## hexagonal niobium diboride
r²SCAN results
incompressibility: 296 GPa

## BaEuCu₂Se₂F₂ [P4mm, tetragonal], superlattice with a 1 + 1 repeat
r²SCAN results
largest atomic spin magnetic moment: 6.565 μB